First-principles data

Formula	Symmetry	Functional	Energy of formation [eV per atom]
Sr3SiSe	P3m1	PET-OMat-S (machine-learned potential)	-0.8